Calculated properties

SbCH$_3$Cl$_2$ (space group P2$_1$/m)
functional: r2SCAN+rVV10
formation enthalpy: -0.49 eV per atom

zinc cobalt manganese oxide (ZnCo$_2$MnO$_4$) (space group R$\bar{3}$m)
functional: r2SCAN+U+rVV10
computed direct band gap: 2.12 eV

Mn-Fe-Ga compound MnFe$_6$Ga (space group Fm$\bar{3}$m)
functional: r²SCAN
largest site-resolved magnetic moment: 3.80 Bohr magnetons
saturation magnetisation μ_0M_s: 1.24 T
magnitude of the spin polarisation P at the Fermi energy: 68 %
FM stabilisation energy against the most favourable competing order: -30.4 meV per magnetic atom

lanthanum nitride (LaN$_2$) (space group P4$_2$/mnm)
functional: GGA-PBE
mean atomic volume: 15.7 Å^3/atom